Calculated properties

compound & space group & system & functional & result \\
\hline
rutile titanium(IV) oxide & No. 136 & -1% strain applied along the [100] axis & CHGNet 0.3.0 (machine-learned potential) & strain-induced change in total energy 0.425 meV/atom; uniaxial stress (+ tensile, − compressive) -1.187 GPa \\
tetragonal BaYAs & No. 139 & +1% equibiaxial strain in (110) & PET-OMAD-S (machine-learned potential) & strain-induced change in total energy 2.144 meV/atom; ⟨σ∥⟩ (tension positive) 1.279 GPa \\